Simulation summary

InGaZnO4 in a low-density amorphous state at 5.24 g/cm³, O atom (bonded to 1 In and 2 Zn; to 1 In, 2 Ga and 1 Zn without the defect; 2.73 Å from the defect) at an O vacancy (charge 0; the missing O was bonded to 2 In and 2 Zn; nearest metals In at 1.8 Å, In at 2.2 Å, Zn at 2.5 Å and Zn at 2.6 Å) / LAK on r2SCAN geometries (remark: such values missed their lab check; a learned potential made the glass) / ¹⁷O quadrupole coupling constant (C_Q): 4.16 MHz